DFT results

When O4VW(010) (Cmmm) (6.9 Å thick) is calculated with PBE, the surface energy per unit area is 0.70 J/m^2.

When Cd2Te3Zn(11-20) (P3m1) (6.8 Å thick) is calculated with PBE, the surface energy per unit area is 0.21 J/m^2.

When CoSiV(110) (F-43m) (11.5 Å thick) is calculated with PBE, the surface energy per unit area is 2.68 J/m^2.

When Al5Ni2(100) (C2/m) (4.4 Å thick) is calculated with PBEsol, the surface energy per unit area is 1.31 J/m^2.

We ran PBEsol on C4Cs4CuRh(11-20) (P-3m1) (11.2 Å thick) and found that its surface energy per unit area is 0.25 J/m^2.

We ran r²SCAN+rVV10 on hcp Y(10-10) (18.7 Å thick) and found that its surface energy per unit area is 1.14 J/m^2.

We ran LDA on Co3V(100) (I4/mmm) (5.2 Å thick) (remark: doubtful: it includes the strain energy of another functional's geometry) and found that its surface energy per unit area is 3.87 J/m^2.

We ran MACE-MPA-0 (machine-learned potential) on LaOs2Si2(100) (I4/mmm) (6.3 Å thick) and found that its surface energy per unit area is 1.93 J/m^2.

We ran PBE on AsMoP(110) (Cmc2_1) (12.4 Å thick) and found that its surface energy per unit area is 1.61 J/m^2.

We ran PBE on Cu3InO2(100) (P2) (9.1 Å thick) and found that its surface energy per unit area is 0.38 J/m^2.

We ran LDA on Mn2O7V2(010) (C2/m) (12.8 Å thick) and found that its surface energy per unit area is 0.92 J/m^2.

We ran LDA on ordered InAs0.5Sb0.5(11-20) (P3m1) (6.8 Å thick) (remark: doubtful: it includes the strain energy of another functional's geometry) and found that its surface energy per unit area is 0.51 J/m^2.